ωB97X-D3(BJ) predicts that the reactant complex of the gas-phase reaction Hf(N(CH3)2)3Cp + SiH3NHSiH3 → Hf(N(SiH3)2)(N(CH3)2)3 + CpH (singlet; second reactant: a molecular model of an imide bridge; surface modeled: silicon nitride) has a Hf–C distance (bond broken in the reaction) of 2.50 Å, a MBO(Hf–C) for the bond broken during the reaction of 1.69, a H–N distance (bond broken in the reaction) of 1.02 Å, a MBO(H–N) for the bond broken during the reaction of 0.82, a Hf-N bond distance (bond that forms during the reaction) of 3.89 Å and a MBO(Hf–N) for the bond formed during the reaction of 0.04.

PBEsol ΔSCF on r2SCAN+rVV10 geometries predicts that an O atom (bonded to C, and to Mo of the surface) of intact adsorbed benzaldehyde on clean Mo(110) surface (0.89 nm⁻² coverage) (remark: not checked against measurements) has a core-level O 1s binding-energy shift (relative to O bonded to C in gaseous benzaldehyde, after adding the adsorbate-free surface's work function) of -1.67 eV.

rev-vdW-DF2//r2SCAN+rVV10 predicts that the etch reaction ZnO(s) + 2 HCl(g) + CH3CN(g) → ZnCl2(CH3CN)(g) + H2O(g) of ZnO bulk phase [P63mc] (remark: only r2SCAN+rVV10 has a lab check's verdict) has an energy of the overall reaction per atom removed of -0.66 eV.

PBE0-D3(BJ)//ωB97X-D3(BJ) gives the gas-phase dissociation Ta(NEt)Cl3 → TaCl3 + NEt (remark: not checked against measurements; a ground state's spin is unsure) a bond cleavage energy at 0 K of 6.07 eV.

LC-ωPBE-D3(BJ)/SMD//B3LYP-D4 gives the rupture of the silicon–oxygen bond of SiF3–OB(OH)2, a molecular model of borosilicate glass, through H3O⁺-mediated acid hydrolysis in water (3 additional explicit H₂O, etchant at 1 mol L⁻¹, associative reaction path) (remark: this method missed its lab check; the change with temperature is unreliable; a lower path may exist; probably too high, as the hydronium must stay beside the bond) a log10 of the reaction rate per bond in 1/s from the Eyring equation at 80 °C with 1 M etchant of 1.1 and a log10 of the reaction rate per bond in 1/s from the Eyring equation at 160 °C with 1 M etchant of 1.4.

r²SCAN gives the Y(Al)-Va(Al) associate in 2H-AlN (total spin moment of 2 μB in the -1 charge state and 1 μB in the -2 charge state, with a metastable structure in the -2 charge state) (remark: this method missed its lab check) an ε(−/2−) − Ev of 1.98 eV and an Ec − ε(−/2−) of 2.93 eV.

LAK on r2SCAN geometries gives an H atom (neighbours Ga at 1.58 Å (which has 3 O), In at 2.13 Å (4 O); nearest O at 2.59 and 2.79 Å) at an O vacancy holding one H (charge 0; as H on metal; the missing O was bonded to 1 In and 2 Ga; nearest metals Ga at 1.7 Å, In at 2.3 Å, Ga at 2.5 Å, Ga at 3.5 Å and Zn at 3.6 Å) in amorphous InGaZnO4 of low density (5.53 g/cm³) (remark: not checked against measurements; a learned potential made the glass; it may ionize in a larger cell; this form is never the stable one in HSE06) a one-third of the trace of the ¹H hyperfine tensor of 53.9 MHz, a ¹H HFCC (smallest-magnitude principal component) of 50.5 MHz, an intermediate-magnitude principal value of the ¹H hyperfine tensor of 51.8 MHz and a ¹H A-tensor principal value (largest by absolute value) of 59.5 MHz.

HSE06 predicts that Ga on In's site in bixbyite In2O3 [Ia-3] (on the In site with 6 O neighbours at a mean 2.18 Å, net spin 1 μB at charge +1 and 0 μB at charge 0) (remark: from an extrapolated curve; such barriers missed their lab check, and real ones can be far lower) has a non-radiative electron-capture barrier by Marcus theory, starting from charge state +1 of 0.45 eV.

r²SCAN gives an In atom (bonded to 6 O; 3.92 Å from the defect) at interstitial H (charge -1; as H on metal; nearest metals Zn at 1.7 Å, In at 1.9 Å, In at 2.9 Å, Zn at 3.1 Å and In at 3.5 Å) in amorphous indium gallium zinc oxide with an atomic ratio of In:Ga:Zn = 5:1:3 (remark: such values missed their lab check, which had only other elements; a learned potential made the glass; usually not the lowest form at this charge; includes a lasting rearrangement of the glass) a ¹¹⁵In quadrupole coupling C_Q (eQV_zz/h) of 134 MHz and an asymmetry parameter of the nuclear quadrupole interaction of 0.73.

r2SCAN-D4//ωB97X-D3(BJ) gives the gas-phase ligand exchange ZrCl4 + AlI3 → ZrCl3I + AlClI2 (remark: not checked against measurements) a 298 K reaction enthalpy of 3.1 kJ/mol.

rev-vdW-DF2 gives CH3NC(CH3)NCH(a) → CH3NC(CH3)NC(a) + H(a) on the Ni(111) facet (remark: this method missed its lab check) a forward barrier Ea,fwd, referenced to the adsorbed reactant of 0.49 eV.

one-shot HSE06 on r2SCAN+rVV10 orbitals and geometries gives a freestanding ZrO2 membrane with (111) faces and 8 cation layers, derived from the polar oIII polymorph (Pca2_1) (polar axis: c, adsorbates: none) (remark: this method missed its lab check; the k-mesh can miss a band edge) a bulk-referenced IP on the positive side of the polarization of 6.89 eV and an IE from the bulk valence band edge (P⁻ face) of 9.44 eV.